First-principles data

When a fluorine-for-oxygen substitution in A-type lanthanum sesquioxide (on the O site with 6 La neighbours at a mean 2.73 Å, net spin 1 μB at charge 0 and 0 μB at charge -1, in a metastable form at charge -1) is calculated with r2SCAN meta-GGA (remark: one charge would lose its carrier to a band; such barriers missed their lab check, and real ones can be far lower), the classical electron capture barrier at charge 0 from the configuration coordinate diagram is 0.13 eV.
When the oxygen–gallium complex (Oᵢ–Ga_Zn) in indium gallium zinc oxide (InGaZnO₄) (P2/m) (with its cations ordered, net spin 0 μB at charge +1 and 1 μB at charge 0, in a metastable form at charge +1) is calculated with HSE06 hybrid DFT (remark: a lower electronic state was found; one charge is never the lowest (negative U); the pair isn't bound at some charges; one vibration describes it poorly; such barriers missed their lab check, and real ones can be far lower), the ΔE_b for hole capture, q = 0 (classical, from potential energy curves along the configuration coordinate) is 0.12 eV.
When a bromine-for-oxygen substitution in monoclinic gallium sesquioxide (on the O site with 3 Ga neighbours at a mean 1.91 Å, net spin 0 μB at charge +3 and 1 μB at charge +2) is calculated with HSE06 hybrid DFT (remark: one charge is never the lowest (negative U); the host also self-traps holes; such barriers missed their lab check, and real ones can be far lower), the ΔE_b for hole capture, q = +2 (classical, from potential energy curves along the configuration coordinate) is 0.45 eV.
When a tungsten-for-gallium substitution in zinc blende gallium monoarsenide (net spin 2 μB at charge +1 and 1 μB at charge 0) is calculated with HSE06 hybrid DFT (remark: the spin is unsure; from an extrapolated curve; such barriers missed their lab check, and real ones can be far lower), the classical electron capture barrier at charge +1 from the configuration coordinate diagram is 0.44 eV.
We ran DD-r2SCAN on interstitial hydrogen in c-boron nitride (net spin 1 μB at charge 0 and 0 μB at charge -1, in a metastable form at charge 0) (remark: from an extrapolated curve; such barriers missed their lab check, and real ones can be far lower) and found that its ΔE_b for hole capture, q = -1 (classical, from potential energy curves along the configuration coordinate) is 1.67 eV.
We ran HSE06 hybrid DFT on the hydrogen–tungsten complex (Hᵢ–W_Hf) in hafnium zirconate (HfZrO₄) (Pc) (net spin 2 μB at charge -1 and 1 μB at charge -2, in a metastable form at charge -1) (remark: such barriers missed their lab check, and real ones can be far lower) and found that its classical electron capture barrier at charge -1 from the configuration coordinate diagram is 0.00 eV and its electron capture barrier from Marcus theory (initial charge state -1) is 0.00 eV.
When the nitrogen–hydrogen complex (Nᵢ–Hᵢ) in α-gallium mononitride (net spin 0 μB at charge +2 and 1 μB at charge +1) is calculated with DD-r2SCAN (remark: a lower electronic state was found; the pair isn't bound at some charges; such barriers missed their lab check, and real ones can be far lower), the classical electron capture barrier at charge +2 from the configuration coordinate diagram is 1.23 eV, the electron capture barrier from Marcus theory (initial charge state +2) is 1.79 eV, the ΔE_b for hole capture, q = +1 (classical, from potential energy curves along the configuration coordinate) is 0.15 eV and the activation barrier for capture of a hole at charge +1, Marcus model is 0.16 eV.
We ran HSE06 hybrid DFT on a selenium-for-oxygen substitution in monoclinic zirconium(IV) oxide (P2₁/c) (on the O site with 4 Zr neighbours at a mean 2.21 Å, net spin 0 μB at charge +4 and 1 μB at charge +3, in a metastable form at charge +3) (remark: it has rearranged away from the named sites; one charge is never the lowest (negative U); the carrier changes its orbital on the way; the host also self-traps holes; such barriers missed their lab check, and real ones can be far lower) and found that its ΔE_b for hole capture, q = +3 (classical, from potential energy curves along the configuration coordinate) is 0.08 eV and its activation barrier for capture of a hole at charge +3, Marcus model is 0.09 eV.
We ran DD-r2SCAN on the oxygen–nitrogen complex (Oᵢ–N_Si) in diamond cubic elemental silicon (Fd3̄m) (net spin 1 μB at charge 0 and 0 μB at charge -1) (remark: such barriers missed their lab check, and real ones can be far lower) and found that its classical electron capture barrier at charge 0 from the configuration coordinate diagram is 0.00 eV, its electron capture barrier from Marcus theory (initial charge state 0) is 0.00 eV and its activation barrier for capture of a hole at charge -1, Marcus model is 0.63 eV.
When interstitial hydrogen in θ-aluminum(III) oxide (C2/m) (net spin 0 μB at charge +1 and 1 μB at charge 0) is calculated with HISS (remark: one charge is never the lowest (negative U); the carrier changes its orbital on the way; from an extrapolated curve; such barriers missed their lab check, and real ones can be far lower), the classical electron capture barrier at charge +1 from the configuration coordinate diagram is 0.29 eV, the electron capture barrier from Marcus theory (initial charge state +1) is 0.33 eV and the activation barrier for capture of a hole at charge 0, Marcus model is 0.34 eV.
We ran HISS on Sb on Zn's site in wurtzite ZnO (P63mc) (net spin 1 μB at charge +2 and 0 μB at charge +1) (remark: one charge is never the lowest (negative U); such barriers missed their lab check, and real ones can be far lower) and found that its classical electron capture barrier at charge +2 from the configuration coordinate diagram is 0.19 eV, its electron capture barrier from Marcus theory (initial charge state +2) is 0.07 eV, its ΔE_b for hole capture, q = +1 (classical, from potential energy curves along the configuration coordinate) is 0.24 eV and its activation barrier for capture of a hole at charge +1, Marcus model is 0.22 eV.
When Mg on Si's site next to Ti on Si's site in β-Si3N4 (P63/m) (net spin 0 μB at charge -2 and 1 μB at charge -3) is calculated with HSE06 hybrid DFT (remark: the pair isn't bound at some charges; such barriers missed their lab check, and real ones can be far lower), the classical electron capture barrier at charge -2 from the configuration coordinate diagram is 0.00 eV and the electron capture barrier from Marcus theory (initial charge state -2) is 0.00 eV.
We ran DD-r2SCAN on a gold-for-tin substitution in rutile tin(IV) oxide (net spin 1 μB at charge 0 and 2 μB at charge -1) (remark: the spin is unsure; from an extrapolated curve; such barriers missed their lab check, and real ones can be far lower) and found that its ΔE_b for hole capture, q = -1 (classical, from potential energy curves along the configuration coordinate) is 1.06 eV.
We ran r2SCAN meta-GGA on a technetium-for-silicon substitution in quartz (silicon(IV) oxide) (P3₂21) (net spin 3 μB at charge -2 and 4 μB at charge -3, in a metastable form at charge -2) (remark: an unsure charge correction; such barriers missed their lab check, and real ones can be far lower) and found that its classical electron capture barrier at charge -2 from the configuration coordinate diagram is 0.29 eV and its electron capture barrier from Marcus theory (initial charge state -2) is 0.29 eV.
When Ga on Al's site next to a vacancy of N in wurtzite AlN (P63mc) (net spin 0 μB at charge +3 and 1 μB at charge +2) is calculated with DD-r2SCAN (remark: such barriers missed their lab check, and real ones can be far lower), the ΔE_b for hole capture, q = +2 (classical, from potential energy curves along the configuration coordinate) is 0.01 eV and the activation barrier for capture of a hole at charge +2, Marcus model is 0.00 eV.
When a magnesium-for-titanium substitution in anatase (titanium(IV) oxide) (net spin 2 μB at charge +2 and 1 μB at charge +1) is calculated with HISS (remark: the same atoms are lower as another defect; the host also self-traps holes; from an extrapolated curve; such barriers missed their lab check, and real ones can be far lower), the ΔE_b for hole capture, q = +1 (classical, from potential energy curves along the configuration coordinate) is 0.03 eV and the activation barrier for capture of a hole at charge +1, Marcus model is 0.03 eV.
When a gallium vacancy in gallium(III) antimonide-I (net spin 1 μB at charge -2 and 0 μB at charge -3) is calculated with HISS (remark: from an extrapolated curve; such barriers missed their lab check, and real ones can be far lower), the ΔE_b for hole capture, q = -3 (classical, from potential energy curves along the configuration coordinate) is 0.83 eV.
We ran HISS on the vacancy–titanium complex (V_In–Ti_In) in bixbyite diindium trioxide (Ia3̄) (on the In site with 6 O neighbours at a mean 2.18 Å and the In site with 6 O neighbours at a mean 2.19 Å, net spin 1 μB at charge +1 and 0 μB at charge 0) (remark: one charge is never the lowest (negative U); the host also self-traps holes; such barriers missed their lab check, and real ones can be far lower) and found that its ΔE_b for hole capture, q = 0 (classical, from potential energy curves along the configuration coordinate) is 0.11 eV and its activation barrier for capture of a hole at charge 0, Marcus model is 0.09 eV.
When aluminum on the arsenic site in zinc blende aluminium arsenide (F4̄3m) (net spin 2 μB at charge 0 and 1 μB at charge -1) is calculated with DD-r2SCAN (remark: from an extrapolated curve; such barriers missed their lab check, and real ones can be far lower), the classical electron capture barrier at charge 0 from the configuration coordinate diagram is 0.54 eV and the ΔE_b for hole capture, q = -1 (classical, from potential energy curves along the configuration coordinate) is 0.75 eV.
We ran DD-r2SCAN on the phosphorus–arsenic complex (P_Ge–As_Ge) in α-germanium (net spin 1 μB at charge +1 and 0 μB at charge 0, in a metastable form at charge 0) (remark: the pair isn't bound at some charges; from an extrapolated curve; such barriers missed their lab check, and real ones can be far lower) and found that its classical electron capture barrier at charge +1 from the configuration coordinate diagram is 0.15 eV.
We ran HSE06 hybrid DFT on interstitial Te in zinc-blende CdTe (F-43m) (net spin 1 μB at charge +1 and 0 μB at charge 0) (remark: from an extrapolated curve; such barriers missed their lab check, and real ones can be far lower) and found that its ΔE_b for hole capture, q = 0 (classical, from potential energy curves along the configuration coordinate) is 0.01 eV.
When the carbon–magnesium complex (Cᵢ–Mg_Si) in 4H-carborundum (on the quasi-cubic site of Si, net spin 0 μB at charge 0 and 1 μB at charge -1) is calculated with HSE06 hybrid DFT (remark: such barriers missed their lab check, and real ones can be far lower), the ΔE_b for hole capture, q = -1 (classical, from potential energy curves along the configuration coordinate) is 1.68 eV and the activation barrier for capture of a hole at charge -1, Marcus model is 0.45 eV.
When Mg on Hf's site next to a vacancy of O in monoclinic HfO2 (P21/c) (on the O site with 4 Hf neighbours at a mean 2.20 Å, net spin 1 μB at charge -1 and 0 μB at charge -2, in a metastable form at charge -1) is calculated with HSE06 hybrid DFT (remark: such barriers missed their lab check, and real ones can be far lower), the classical electron capture barrier at charge -1 from the configuration coordinate diagram is 0.04 eV and the electron capture barrier from Marcus theory (initial charge state -1) is 0.04 eV.
When Pd on Mg's site in MgO (Fm-3m) (net spin 0 μB at charge +2 and 1 μB at charge +1) is calculated with DD-r2SCAN (remark: the carrier changes its orbital on the way; such barriers missed their lab check, and real ones can be far lower), the ΔE_b for hole capture, q = +1 (classical, from potential energy curves along the configuration coordinate) is 0.19 eV and the activation barrier for capture of a hole at charge +1, Marcus model is 0.13 eV.